Simulation summary

| compound | case | method | result |
|---|---|---|---|
| solid Sn(C5H10NS2)2(tBu)2 (C5H10NS2 has SMILES CC(C)N(C)C(=S)[S-]) | molecular crystal, space group P2/c, 2 formula units per primitive cell | rev-vdW-DF2 | average Sn-S bond distance 2.617 Å; average Sn-C bond distance 2.284 Å; shortest intermolecular S···H distance 2.79 Å; closest approach of hydrogen atoms in different molecules 2.19 Å; closest approach of carbon atoms in different molecules 3.43 Å |
| solid Sn(C6H10NS2)2(C4H9)2 (C6H10NS2 has SMILES S=C([S-])N1CCCCC1, C4H9 has SMILES [CH2-]CCC) | molecular crystal, space group C2/c, 2 formula units per primitive cell | rev-vdW-DF2 | average Sn-S bond distance 2.582 Å; average Sn-C bond distance 2.176 Å; shortest intermolecular S···H distance 2.71 Å; shortest intermolecular C···H distance 2.73 Å; closest approach of nitrogen atoms in different molecules 3.20 Å |
| solid Sn(C9H16NS2)2(C4H9)2 (C9H16NS2 has SMILES CCN(C(=S)[S-])C1CCCCC1, C4H9 has SMILES [CH2-]CCC) | molecular crystal in P1̄ with Z = 2 in the primitive cell, ordered approximant of a disordered structure | rev-vdW-DF2 | average Sn-S bond distance 2.591 Å; average Sn-C bond distance 2.170 Å; shortest intermolecular S···H distance 2.77 Å; closest approach of hydrogen atoms in different molecules 2.18 Å; shortest intermolecular C···H distance 2.76 Å |